Fe₂MnPt (I4/mmm)
functional: MACE-MPA-0 (machine-learned potential)
remark: not the ground state; doubtful: it relaxed to a cell whose proportions differ from the given one's by over 8%
formation energy: -0.13 eV/atom

B₄N₃P (Cm)
functional: PBEsol
remark: doubtful
static εr: 9.1